Calculated properties

With MS-PBEl, we obtain for a neutral vacant Ni site (6-fold site) in LaNi3Cu in #74 (30-site supercell) a N(E) within ~0.4 eV of E_F of 0.864 states/eV per atom. With r2SCAN+rVV10, we obtain for the (001) surface of Ir2CoGe4 in C2/m (11.1 Å film) a workfunction of 4.8 eV. Calculations on the (11-20) surface plane of BaAgZn2 in #160 (film 6.7 angstroms in thickness) with DFT (LDA) yield a workfunction of 2.7 eV. With DFT (r2SCAN), we obtain for the (100) surface of Ru2CuAl3 in Pmma (10.4 Å film) an average nearest-neighbour interatomic distance of 2.535 Å, a distance between the top and bottom atomic planes of the slab of 8.532 Å and a shortest interatomic distance of 2.510 Å. With SCAN+rVV10, we obtain for a neutral Ca antisite on the Pd site (site 2 of 2) in CaYPd6 in #187 (24-atom supercell, referenced to the pure elements) (remark: doubtful: it includes the strain energy of another functional's geometry) a defect formation energy of -0.4 eV. With HISS, we obtain for the (100) surface plane of YZnNiGe2 in #119 (film 4.0 angstroms in thickness) (remark: doubtful) a workfunction of 4.2 eV. With DFT (r2SCAN), we obtain for CsRbIn2O2 in #8 a ΔE_f of -1.2 eV/atom. With r2SCAN+rVV10, we obtain for the (11-20) surface plane of Pb4CdSTe4 in #166 (film 4.4 angstroms in thickness) a theoretical energy band gap of 1.6 eV.